First-principles data

- amorphous Si3N4 slab bearing 4.3 NH2 and 4.3 NH per square nanometer of surface, etch step (*N)2SiF2 + H2O(g) → (*N)SiF2(OH) + *NH (H2O breaking the Si-N back bond; once the site has reacted with 1 HF), at the Si that starts bonded to F at 1.59, F at 1.60, N at 1.72 and N at 1.73 Å, whose 1.72 Å bond breaks, 1.16 nm² cell: r2SCAN+rVV10 (remark: this method missed its lab check on barriers; its edge-sharing tetrahedra may be unusually reactive; one patch of a glass that a learned potential made; one site of one small amorphous model; the surface is metastable, as it has a lower form) activation barrier (from the adsorbed state) 1.68 eV, transition-state energy (relative to the separated reactants) 1.00 eV, reverse barrier 1.48 eV
- amorphous TiO2 with 4.1 OH per nm², carrying the product of O-H* + MoO2Cl2 → O-MoO2Cl* + HCl, reaction MoO2Cl* + H2 → MoHOCl(OH)*, 1.46 nm² cell: optB88-vdW//r2SCAN+rVV10 (remark: not checked against measurements; one patch of a glass that a learned potential made; the precursor's own reaction is doubtful) activation barrier (from the adsorbed state) 1.62 eV, transition-state energy (relative to the separated reactants) 1.56 eV, reaction energy (from the separated reactants to the adsorbed products) 0.24 eV